Computed values

Crystal & Case & Method & Remark & Segregation energy from a substitutional site in bulk Ir (negative if bound) (most stable site) [eV] \\
\hline
Ru at the fcc Ir Σ9 (221)[1$\bar{1}$0] symmetric tilt GB & A = 0.89 nm² per solute & RPBE & the same calculation in r2SCAN missed its lab check & -0.05 \\